First-principles data

According to DFT-HSE06, TaMo₄ in R3̄m, rhombohedral (remark: without LO-TO splitting) has a top optical phonon of 257 cm⁻¹.